DFT results

crystal & space group & case & method & remark & result \\
\hline
Sr2Rh & Fm-3m & (111) surface, 8.3 Å film & HSE06 & - & calculated energy band gap 0.0 eV \\
tetragonal MgTiGa2 & P4/mmm & point defect Sn_Mg, substituted fraction x = 1/8 & LDA & doubtful: it includes the strain energy of another functional's geometry & substitutional energy 0.7 eV \\
Ga2Al2AsSb3 & P1 & neutral Ga-on-Al antisite (next to 1 As and 3 Sb), 32-atom cell, from the pure elements & r2SCAN & - & energy of formation 0.1 eV \\
tetragonal CaCo4As2(100) surface & P42/mnm & d_slab = 14.4 Å & HSE06 & doubtful: it includes the strain energy of another functional's geometry & surface energy σ 0.9 J/m² \\
ZrSn3S7Te & P3m1 & neutral S vacancy (site 3 of 7), 36-atom cell & r2SCAN-L & - & density of states within about 0.4 eV of the Fermi energy 0.193 states/eV per atom \\
hexagonal La3MnGaSe7 & P63 & point defect P_Se (site 2 of 3), substituted fraction x = 1/28 & PET-OMat-S (machine-learned potential) & not the ground state & substitutional energy 1.8 eV \\
cubic Pd2AgSb(110) surface & Fm-3m & d_slab = 6.8 Å & r2SCAN & - & surface energy σ 0.9 J/m² \\
orthorhombic Mg5PrY2 & Fmmm & - & PBEsol & - & density of states within about 0.4 eV of the Fermi energy 1.439 states/eV per atom; spin polarization near E_F 41.57 %; largest atomic spin magnetic moment 2.108 μ_B \\
trigonal NbTi2Si3C6 & P3m1 & - & PBEsol & - & density of states within about 0.4 eV of the Fermi energy 0.254 states/eV per atom \\
CrOCl & - & point defect N_O in a sheet, 25% N-doped & HSE06 & doubtful & ionisation energy 7.7 eV \\
orthorhombic Mo3W3Ir4Ni2 & Imm2 & - & MACE-MPA-0 (machine-learned potential) & - & G_VRH 92.02 GPa; Hill-averaged Young's modulus 250.8 GPa; max. Γ phonon freq. (computed cell) 172.8 1/cm; ΔH_mix relative to Mo3Ir2Ni (P-6m2) and W3Ir2Ni (P-6m2) -2.408 meV/atom; Hill-averaged Poisson ratio 0.363; polycrystalline longitudinal sound velocity 5.082 km/s \\
cubic Ba2DySbS6 & Fm-3m & - & MACE-MPA-0 (machine-learned potential) & - & Hill-averaged Poisson ratio 0.301; polycrystalline longitudinal sound velocity 4.739 km/s; transverse elastic wave velocity in the polycrystal 2.528 km/s; Debye temperature (elastic) 280.9 K \\
Nb2Pt & I4/mcm & - & r2SCAN+D3(BJ)-ATM+SOC & doubtful: it includes the strain energy of another functional's geometry & formation energy -0.5 eV per atom \\
Hf2AlN MAX phase & P63/mmc & - & PET-OMat-S (machine-learned potential) & - & G_VRH 97.98 GPa; Hill-averaged Young's modulus 241.8 GPa; second-order elastic constant C11 277.2 GPa; second-order elastic constant C12 74.12 GPa; second-order elastic constant C13 100.0 GPa; second-order elastic constant C33 258.6 GPa \\
monoclinic Pt10GeSi4 & C2/m & - & PBEsol & - & average volume per atom 16 A^3/atom \\
La2PdAs & Cmcm & (001) surface, 8.7 Å film & PBEsol & - & density of states within about 0.2 eV of the Fermi energy 0.841 states/eV per atom \\
monoclinic CoVO4(100) surface & C2/m & d_slab = 16.6 Å & HSE06 & - & ⟨d_NN⟩ 1.731 angstrom; slab thickness between the outermost nuclei 17.29 angstrom; shortest interatomic contact 1.549 angstrom \\
Ga4Se3S & Pmc21 & sheet, 1 layer & r2SCAN-L & - & calculated energy band gap 2.3 eV \\
orthorhombic Hf3NbCN2(010) surface & Imm2 & d_slab = 11.3 Å & v2-sregTM & - & work function Φ 3.2 eV \\
In4AsSb3 & I-42m & neutral In-on-Sb antisite (site 2 of 2), 32-atom cell, from the pure elements & LDA & doubtful: it includes the strain energy of another functional's geometry & energy of formation 1.0 eV \\
tetragonal SrPt2ZnGe(100) surface & I-4m2 & d_slab = 6.5 Å & r2SCAN & - & work function Φ 3.9 eV \\
tetragonal La4Fe3CoSn4N4 & I-42m & - & MACE-MPA-0 (machine-learned potential) & - & bulk modulus B_0 88 GPa \\
orthorhombic La3Pd2Pt2Ga4 & Immm & - & PBEsol & - & polycrystalline longitudinal sound velocity 3.768 km/s; transverse elastic wave velocity in the polycrystal 1.655 km/s; Debye temperature (elastic) 202.7 K \\
Cu4ZnAl3 & Pmma & neutral Zn vacancy, 32-atom cell & r2SCAN & - & mean outward NN displacement Δr around the defect -0.057 angstrom; greatest distance moved by any host atom 0.143 angstrom \\
monoclinic Pt3Si & C2/m & point defect Au_Si, substituted fraction x = 1/8 & MGGAC & - & density of states within about 0.4 eV of the Fermi energy 0.436 states/eV per atom \\
α-Ti & P63/mmc & point defect Sr_Ti, 2.08% Sr-doped & r2SCAN & - & density of states within about 0.4 eV of the Fermi energy 1.146 states/eV per atom \\
orthorhombic WRhPt(100) surface & Imm2 & d_slab = 6.8 Å & HSE06 & doubtful: it includes the strain energy of another functional's geometry & surface energy σ 2.9 J/m² \\
triclinic SnZnO2 & P-1 & - & HSE06 & - & a-axis length 3.372 angstrom; cell parameter along the b axis 8.343 angstrom; lattice parameter c 9.267 angstrom \\
Ti6MnP2 & P31m & - & HSE06 & doubtful: the cell's symmetry or starting geometry may have kept it from a lower structure & density of states within about 0.4 eV of the Fermi energy 0.723 states/eV per atom \\
tetragonal BaPdP(100) surface & I41md & d_slab = 8.7 Å & r2SCAN & - & ⟨d_NN⟩ 2.657 angstrom; slab thickness between the outermost nuclei 7.161 angstrom; shortest interatomic contact 2.294 angstrom \\
Rb2BaCd2SeS3 & Cm & - & HSE06 & - & avg. NN distance (Se) 2.580 angstrom; avg. NN distance (S) 2.583 angstrom \\
trigonal Ba3Ta2TiO9 & P-3m1 & point defect N_O (next to 2 Ta), substituted fraction x = 1/27 & HSE12s & - & density of states within about 0.4 eV of the Fermi energy 0.194 states/eV per atom \\